Simulation summary

AuRhS2 (R-3m) was studied in LDA+SOC, where its calculated band gap equals 0.59 eV.
Within GGA-PBEsol, La5TiIn2N2 (I4/mmm) (remark: doubtful: the average over energy may be far from the value at the Fermi level itself, and can even change the other way) is found to have a density of states within about 0.2 eV of the Fermi level of 0.645 states/eV per atom.
Within GGA-PBEsol, triclinic Sn₂Ge₂RuP₄ (P1) is found to have a bulk modulus of 99 GPa.
rhombohedral Bi₂Sb₂S₃Se₃ (R3m) was studied in rVV10, where its volume equals 27.5 Å³/atom.
NbSi2C3 (P3m1) was studied in GGA-PBEsol, where its resistivity times mean free path, ρλ (along c) equals 16.42 10⁻¹⁶ Ω m².
Mg2Pd2Al (Immm) (+1.5% uniaxial strain along [001], other dimensions held) was studied in HSE06, where its calculated band gap equals 0.00 eV.
tetragonal Cs₂ThBrCl₄I (I4mm) was studied in r²SCAN, where its volume equals 39.2 Å³/atom.
Within PBEsol+SOC, Pb4P2IBr (P2/m) is found to have a formation energy of -0.28 eV/atom.
tetragonal Y₂Zn (I4/mcm) was studied in LDA (remark: doubtful: it includes the strain energy of another functional's geometry), where its formation energy equals -0.10 eV/atom.
tetragonal ordered Mg₀.₄Cd₀.₆Se (I-4m2) (under biaxial strain of +1% in the (001) plane) was studied in GGA-PBEsol, where its calculated band gap equals 1.20 eV.
Within r2SCAN+SOC, tetragonal ZrTaAu (P4/nmm) is found to have a density of states within about 0.4 eV of the Fermi level of 0.779 states/eV per atom.
NiAgBi4 (P4/mmm) was studied in LDA, where its density of states within about 0.2 eV of the Fermi level equals 0.366 states/eV per atom.
Within r2SCAN+rVV10, orthorhombic NiYSe (Amm2) is found to have a formation energy of -1.19 eV/atom.
Within SevenNet-l3i5 (machine-learned potential), rhombohedral RbMgZnBO₃Br₂ (R3) (in the unit cell of KMgZnBO₃Br₂) is found to have a lowest optical phonon at the zone centre (negative if imaginary) of 28.65 cm⁻¹.
Within GGA-PBEsol, CaAg2SiS4 (I-42m) is found to have an electron effective mass of 0.25 m_e.
Within GGA-PBEsol, monoclinic SrSnHgO₂Cl₂ (Cm) is found to have a lowest optical phonon at the zone centre (negative if imaginary) of 61.01 cm⁻¹, a mean electronic relative permittivity of 4.702 and a long-wavelength refractive index (mean over directions) of 2.168.
Within EV93, tetragonal Sr₂MnWO₆ (I4/m) (remark: not the ground state) is found to have a magnetic moment of 0.50 μB/atom.
trigonal HfMoWO₈ (P3m1) was studied in rVV10 (remark: doubtful: it relaxed to a cell whose proportions differ from the given one's by over 8%), where its formation energy equals -2.60 eV/atom.
Within GGA-PBEsol, cubic Cs₂AuI (Fm-3m) is found to have a hole mass (harmonic mean over directions) of 1.003 m_e, a shear modulus (Hill average) of 7.17 GPa, a Young's modulus (Hill average) of 18.26 GPa, an elastic constant C11 of 23.46 GPa and an elastic constant C12 of 8.36 GPa.
tetragonal AgH₄MoNO₄ (I-4) was studied in vdW-DF-C09, where its volume equals 11.7 Å³/atom.
Within SevenNet-0+D3(BJ) (machine-learned potential), monoclinic BeCuGaSe₃ (Cm) is found to have a lowest optical phonon at the zone centre (negative if imaginary) of 66.27 cm⁻¹.
orthorhombic TiTaPtAl₃ (Amm2) was studied in r²SCAN, where its resistivity at 300 K equals 19.1 μΩ cm.
monoclinic AgMnO₂ (C2/m) (under biaxial strain of +2% in the (100) plane) was studied in HSE06 (remark: not the ground state; without LO-TO splitting), where its highest zone-center phonon equals 655 cm-1.
Within RPA@r2SCAN, hexagonal HfAgGe (P-6m2) is found to have a formation energy of -0.15 eV/atom.
Within HSE06, pirquitasite (Ag₂ZnSnS₄) (I-4) (at p = 2 GPa) (remark: without LO-TO splitting) is found to have a highest zone-center phonon of 359 cm-1.
Within GGA-PBEsol, tetragonal NbAg₃ (P4/nmm) is found to have a density of states within about 0.2 eV of the Fermi level of 0.578 states/eV per atom, a shear modulus (Hill average) of 32.10 GPa, a Young's modulus (Hill average) of 89.01 GPa, an elastic constant C11 of 150.1 GPa, an elastic constant C12 of 142.2 GPa and an elastic constant C13 of 102.2 GPa.
tetragonal SrAg₂PbS₄ (I-42m) was studied in optB86b-vdW (remark: doubtful: it includes the strain energy of another functional's geometry), where its formation energy equals -0.72 eV/atom.
Within HISS, cubic HfIrCuAl (F-43m) is found to have an elastic constant C44 of 65.85 GPa, a Poisson's ratio (Hill average) of 0.382, a longitudinal speed of sound in a polycrystal of 4.505 km/s, a transverse speed of sound in a polycrystal of 1.970 km/s and an elastic Debye temperature of 267.1 K.
rhombohedral ordered In₀.₂Al₀.₈P (R3m) was studied in vdW-DF3-opt2, where its electron effective mass equals 0.34 m_e.
Within MS2, MgAg2SiSSe3 (Cm) (remark: doubtful: it includes the strain energy of another functional's geometry) is found to have a formation energy of -0.52 eV/atom.
Within SOGGA11-X, rock-salt MgSe (Fm-3m) is found to have a calculated band gap of 4.43 eV. In the lab, MgSe (zincblende, F-43m) shows a band gap of 4.0 eV.
rhombohedral TlMnF₆ (R-3) was studied in GGA-PBEsol (remark: without LO-TO splitting), where its highest zone-center phonon equals 535 cm-1.